crystal, case, functional, remark, result
amorphous Al2O3 on the (-201) surface of β-Ga2O3, O atom (bonded to 3 Al at 1.74 to 1.93 Å; 2.8 Å from the defect's centre; 3.5 Å into the amorphous Al2O3 from the interface) at an O vacancy (charge 0; 5.4 Å into the amorphous Al2O3 from the interface) in a stack, HSE06 ΔSCF, atoms' shifts narrowly missed their lab check; one small model of the interface; the glass has partly ordered; includes this model's interface dipole, core-level O 1s binding-energy shift (relative to the mean line inside the β-Ga2O3 without the defect) -0.34 eV
α-cristobalite SiO2(101) slab with single (Q3) silanols at a coverage of 4.9 nm⁻², "O atom (in C2H6InO3; bonded to O and In; accepting an H bond from O) of the adsorbed product of the step O-InMe2* + O3 → O-InMe(OOOMe)* (earlier: InMe3 binds at O-H and loses Me as CH4), adsorption density 0.61 nm⁻²", r2SCAN ΔSCF on r2SCAN+rVV10 geometries, not checked against measurements; the product may have lower forms, core-level O 1s binding-energy shift (relative to O bonded to O in gaseous O3) -3.83 eV; initial-state part of the O 1s shift (relative to O bonded to O in gaseous O3) -1.95 eV; final-state (screening) part of the O 1s shift (relative to O bonded to O in gaseous O3) -1.88 eV
reduced-density amorphous InGaZnO4 (ρ = 4.75 g cm⁻³), "O atom (neighbours Ga at 1.82 Å (which has 4 O), In at 2.05 Å (4 O), Zn at 2.17 Å (4 O); 3.08 Å from the defect) at an O vacancy holding one H (charge +1; as H on metal; the missing O was bonded to 2 In and 1 Ga; nearest metals Ga at 1.7 Å, In at 2.1 Å, Zn at 3.3 Å, In at 3.4 Å and In at 3.6 Å)", HSE06 ΔSCF on r2SCAN geometries, "not checked against measurements; a learned potential made the glass; includes a lasting rearrangement of the glass; without the cell's charged background, about 0.2 eV higher per unit of positive charge", core-level O 1s binding-energy shift (relative to its element's mean in the defect-free film) -0.11 eV
amorphous 4:2:3 indium-gallium-zinc oxide, "O atom (neighbours In at 2.14 Å (which has 4 O), In at 2.17 Å (6 O), In at 2.37 Å (6 O), In at 2.38 Å (7 O); 2.74 Å from the defect) at an O vacancy holding one H (charge +1; as H on metal; the missing O was bonded to 2 In and 2 Zn; nearest metals Zn at 1.8 Å, Zn at 1.9 Å, In at 2.0 Å, In at 2.6 Å and In at 3.7 Å)", LAK ΔSCF on r2SCAN geometries, "not checked against measurements; a learned potential made the glass; without the cell's charged background, about 0.2 eV higher per unit of positive charge", core-level O 1s binding-energy shift (relative to its element's mean in the defect-free film) -0.16 eV
SiO2/Si(001) (model 2), O atom (bonded to 2 Si at 1.64 Å with an angle of 158°; 3.9 Å from the defect's centre; 2.5 Å into the amorphous SiO2 from the interface) at a regular Si-Si bond with added H and OH (charge 0; 0.6 Å into the Si from the interface) in a stack, PBEsol ΔSCF on HSE06 geometries, atoms' shifts narrowly missed their lab check; one small model of the interface, core-level O 1s binding-energy shift (relative to the mean line inside the amorphous SiO2 without the defect) 0.22 eV; initial-state part of the O 1s shift (relative to the mean line inside the amorphous SiO2 without the defect) 0.56 eV; final-state (screening) part of the O 1s shift (relative to the mean line inside the amorphous SiO2 without the defect) -0.34 eV
a-In2O3, "O atom (neighbours In at 2.06 Å (which has 5 O), In at 2.07 Å (6 O), In at 2.12 Å (6 O)), melt-quench model no. 4, without defects", r2SCAN ΔSCF, not checked against measurements; a learned potential made the glass, core-level O 1s binding-energy shift (relative to its element's mean in the defect-free film) -0.46 eV
a-Ga2O3, "O atom (neighbours Ga at 1.86 Å (which has 4 O), Ga at 1.88 Å (4 O), Ga at 1.94 Å (6 O)), melt-quench model no. 2, without defects", LAK ΔSCF on r2SCAN geometries, not checked against measurements; a learned potential made the glass, core-level O 1s binding-energy shift (relative to its element's mean in the defect-free film) 0.55 eV
amorphous In-Ga-Zn oxide (In:Ga:Zn = 1:1:2), "O atom (neighbours Ga at 1.84 Å (which has 4 O), Zn at 2.01 Å (3 O), Zn at 2.10 Å (4 O), In at 2.21 Å (6 O); 3.74 Å from the defect) at an O vacancy (charge +2; the missing O was bonded to 3 In and 1 Zn; nearest metals In at 2.1 Å, In at 2.2 Å, Zn at 2.4 Å, In at 2.8 Å and Zn at 3.5 Å)", r2SCAN ΔSCF, "not checked against measurements; a learned potential made the glass; includes a lasting rearrangement of the glass; without the cell's charged background, about 0.2 eV higher per unit of positive charge", core-level O 1s binding-energy shift (relative to its element's mean in the defect-free film) -0.03 eV